DFT results

HSE03 gives monoclinic Ni8Cu3 intermetallic (C2/m, No. 12) a largest spin moment on one atom of 0.925 μB.
HSE predicts that a (110)-oriented film of titanium vanadium oxide (TiVO4) (~14 Å thick ({112} of the parent tetragonal lattice), outermost O replaced by S) has a largest spin moment on one atom of 1.092 μB.
GGA-PBEsol predicts that the (100) facet of tetragonal plutonium ruthenium silicide (PuRu2Si2) (I4/mmm, No. 139) (8.2-Å-thick slab) (remark: doubtful: the result may have an error that comes from the set-up or the analysis) has a largest spin moment on one atom of 4.967 μB.
TASK gives Nb substituting for Bi (site 1 of 2) in triclinic bismuth orthotantalate (BiTaO4) (P-1, No. 2) (site fraction 1/4) (remark: doubtful: differences from other cells or methods may come from unequal k-meshes, smearings or other settings) a largest spin moment on one atom of 1.576 μB.
GGA-PBEsol gives orthorhombic silver iron tin selenide (Ag2FeSnSe4) (Pmn21, No. 31) (remark: not the ground state) a largest spin moment on one atom of 3.118 μB.
r²SCAN predicts that Ti substituting for V in VRu2Si (P4/mmm) (1 in 8) has a largest spin moment on one atom of 1.182 μB.
mBEEF gives HgCoC4N4S4 (C2) a largest spin moment on one atom of 2.597 μB.
GGA-PBEsol predicts that tetragonal MnSr2O3F(100) surface (P4/nmm, No. 129) (7.6-Å-thick slab) (remark: not the ground state) has a largest spin moment on one atom of 3.133 μB.